Simulation summary

Within r2SCAN, Y5CN4 (space group R-3m, No. 166) is found to have a density of states within about 0.4 eV of the Fermi level of 0.236 states/eV per atom.

Within LDA, a substitutional Sb impurity at the Te site (next to 5 Pb and 1 Sn) in Pb3Sn2HgTe6 (space group Pm, No. 6) (1/12 substitution) (remark: doubtful: the cells may differ in a second way, such as a distortion that only some of them made, so their differences needn't come from the stated change) is found to have a density of states within about 0.4 eV of the Fermi level of 0.347 states/eV per atom.

Pd3Au8 (space group C2/m, No. 12) was studied in PBEsol, where its density of states within about 0.4 eV of the Fermi level equals 0.330 states/eV per atom.

Zr9Mo3PdRh5 (space group P-31m, No. 162) (pair in the close arrangement) was studied in PBEsol, where its density of states within about 0.4 eV of the Fermi level equals 0.625 states/eV per atom and its interaction energy of the pair (negative for attraction) equals 0.000 eV.